Computed values

Q: What does DFT (r2SCAN) give for the holmium tin oxide pyrochlore(331) surface (remark: may be polar)?
A: The surface energy is 1.57 J/m².

Q: What does DFT (PBEsol) give for the hexagonal Pd₂Ge(101̄1) surface (P6̄2m, No. 189)?
A: The surface energy is 1.49 J/m².

Q: What does r2SCAN+rVV10 give for the HgAg₂SiTe₂S₂(100) surface (C2, No. 5)?
A: The surface energy is 0.35 J/m².

Q: What does DFT (r2SCAN) give for the MoTmO₄(021) surface (C2/c, No. 15)?
A: The surface energy is 1.10 J/m².

Task: estimate the DFT (r2SCAN) result for the Pt₃Zr₇(0001) surface (P6₃mc, No. 186).
Answer: surface energy 1.76 J/m²

Q: What does DFT (r2SCAN) give for the Cu₄Y₄K₂Se₉(100) surface (C2/m, No. 12)?
A: The surface energy is 0.44 J/m².

Q: What does DFT (r2SCAN) give for the Ga₃Fe₂Mn₄(107) surface (I4/mmm, No. 139)?
A: The surface energy is 1.40 J/m².

Task: estimate the DFT (PBEsol) result for the MoVC(011̄1) surface (P3m1, No. 156).
Answer: surface energy 2.58 J/m²